First-principles data

compound; case; functional; remark; vacuum-level shift upon adsorption (vs. the adsorbate-free surface) [eV]
amorphous Al2O3 with 7.2 OH groups/nm²; intact adsorbed SiI4, adsorbed at a surface density of 0.90 × 10¹⁴ per cm²; r2SCAN on r2SCAN+rVV10 geometries; "one small patch, and a learned potential made the glass; the surface is metastable, as it has a lower form; at best metastable, as a reacted form is lower"; 1.45
silanol-terminated SiO2 (α-cristobalite, (101) face) with 4.9 single ≡Si–OH sites per nm²; adsorbed product of the step O-Hf(C5H5)(NMe2)2* + H2 → O-HfH(C5H5)(NMe2)* + HNMe2 (earlier: HfCp(NMe2)3 binds at O-H and loses NMe2 as HNMe2), adsorbed at a surface density of 0.61 × 10¹⁴ per cm²; r2SCAN on r2SCAN+rVV10 geometries; the product may have lower forms; -0.53
surface-hydroxylated m-HfO2(001) (7.6 OH_br/nm²); reacted acetylacetone (enol) (split into C5H7O2 (on Hf) and H (on O)), adsorbed at a surface density of 0.95 × 10¹⁴ per cm²; r2SCAN on r2SCAN+rVV10 geometries; other products may be lower; -0.58
amorphous InGaZnO4 with 6.9 OH per nm²; reacted SiH(NMe2)3 (split into C6H18N3Si (on O) and H (on Ga)), coverage 0.86 per nm²; r2SCAN on r2SCAN+rVV10 geometries; "one small patch, and a learned potential made the glass; the surface is metastable, as it has a lower form; other products may be lower"; -0.52
bare Si(100), with buckled dimers (p(2×2)); intact adsorbed SiH2, coverage 0.85 per nm²; r2SCAN on r2SCAN+rVV10 geometries; -; -0.24
β-Si3N4(0001) surface with 6.0 OH and 6.0 NH groups per nm²; adsorbed product of the step O-H* + HfCl4 → O-HfCl3* + HCl, adsorbed at a surface density of 0.67 × 10¹⁴ per cm²; r2SCAN on r2SCAN+rVV10 geometries; "the surface is metastable, as it has a lower form; the product may have lower forms"; -0.30
bare AlN(10-10); intact adsorbed HNMe2, coverage 1.08 per nm²; r2SCAN on r2SCAN+rVV10 geometries; -; -0.97